{"formula": "α-Al2O3", "sg": "R-3c", "case": "As on Al's site, charge -1, spin 1/2, about C3 symmetry, nucleus: Al with 6 O at 1.89 to 1.95 Å, 3.11 Å from the atom with the most spin", "xc": "r2SCAN on HSE06 geometries", "remark": "the isotropic part lacks core polarization", "²⁷Al isotropic hyperfine coupling constant [MHz]": -2.34, "²⁷Al anisotropic hyperfine constant b (A∥ = a + 2b) [MHz]": 0.56}
{"formula": "2H-AlN", "case": "pair made of a vacancy on the N sublattice and O replacing N, charge -1, spin 1/2, about Cs symmetry, nucleus: Al with 2 N at 2.01 to 2.02 Å and 1 Al at 2.61 Å, with the most spin", "xc": "HSE06", "remark": "the isotropic part lacks core polarization", "²⁷Al isotropic hyperfine coupling constant [MHz]": -0.48, "²⁷Al anisotropic hyperfine constant b (A∥ = a + 2b) [MHz]": 17.2}